Calculated properties

According to r2SCAN+D3(BJ)-ATM, the (11-20) surface of trigonal RbK5P2 (P3m1, #156) (8.5 Å thick film) has an E_surf of 0.34 J m-2.

According to hybrid DFT (HSE06), the (11-20) surface of rhombohedral PtPd2Te6 (R-3, #148) (10.5 Å thick film) has a calculated Eg of 0.00 eV.

At the r2SCAN+SOC level, Bi replacing Si in tetragonal LaCu2GeSi (I4mm, #107) (sublattice concentration 1/5) shows a density of electronic states g(E) within roughly 0.4 eV on either side of the Fermi level of 0.243 states/eV per atom.

According to HSE12+SOC, a (100)-oriented film of SrMgAg (around 9 Å in thickness, indices relative to the ordered structure's axes, outermost Ag exchanged for Hg) has a calculated Eg of 0.00 eV.

According to hybrid DFT (HSE06), monoclinic Fe2RuIr8 (C2/m, #12) (remark: not the ground state; doubtful: it includes the strain energy of another functional's geometry) has an E_f of -0.09 eV atom⁻¹.

According to r2SCAN+rVV10, In replacing Ga in cubic Nb6PdGa (Pm-3, #200) (sublattice concentration 1/4) has a density of electronic states g(E) within roughly 0.4 eV on either side of the Fermi level of 1.133 states/eV per atom.

At the TASK level, a neutral Cl vacancy defect in rhombohedral Rb2ScInCl6 (R-3, #148) (30 atoms/cell) shows a net spin magnetisation per cell of 1 μ_B and a maximum site-projected spin moment of 0.318 μ_B.

At the WC level, a (110)-oriented film of TaMn (approximately 13 Å thick, with Ru on the outermost Mn sites) shows a density of electronic states g(E) within roughly 0.2 eV on either side of the Fermi level of 0.550 states/eV per atom.

According to HISS, a neutral Y-on-Al antisite (8-fold site) in Y5PdAl4 (P4/mmm) (40-atom cell) has a density of electronic states g(E) within roughly 0.4 eV on either side of the Fermi level of 0.470 states/eV per atom.

According to hybrid DFT (HSE06), Ni replacing Ge in tetragonal MoGe2 (sublattice concentration 1/18) has a density of electronic states g(E) within roughly 0.4 eV on either side of the Fermi level of 0.296 states/eV per atom.

According to N12, a sheet of PbCdBr2I2 (C2/m) (3 layers) has an electron effective mass m* of 0.38 m_e.

At the hybrid DFT (HSE06) level, a sheet of Cu2ZrS3 shows a VBM depth below vacuum of 5.96 eV.

According to N12, the (100) surface of La2Ru2Ga2C (C2/m) (12.9 Å film) has a work function φ of 3.33 eV.

According to DFT-PBEsol, W replacing Sc in hexagonal ScAg3Zn2 (P63/mmc, #194) (sublattice concentration 1/6) has a density of electronic states g(E) within roughly 0.4 eV on either side of the Fermi level of 0.496 states/eV per atom.

At the hybrid DFT (HSE06) level, the (10-10) surface of trigonal Fe2Co3Ge (P-3m1, #164) (13.8 Å thick film) (remark: doubtful: it includes the strain energy of another functional's geometry) shows an E_surf of 2.70 J m-2.

At the DFT-PBEsol level, a neutral Be vacancy defect in orthorhombic RbBeCl3 (Cmc21, #36) (supercell size: 30 atoms, reference: pure elements) shows a ΔEf of 4.96 eV.